DFT results

With rigid-ion Morse (force field), we obtain for CoNiTi2O6 (R3) a GH of 77.59 GPa, a modulus of elasticity (Hill average) of 201.4 GPa, an elastic tensor component C11 of 326.8 GPa, an elastic tensor component C12 of 129.3 GPa, an elastic tensor component C13 of 81.07 GPa and an elastic tensor component C33 of 272.2 GPa.